Within DFT-PBEsol, a free-standing 2D crystal of Hf2SnS6 is found to have an electron affinity of 5.5 eV.
The (100) surface of In2Al2S5O in C2 (4.5 Å film) was studied in DFT-r2SCAN, where its electron affinity equals 4.9 eV.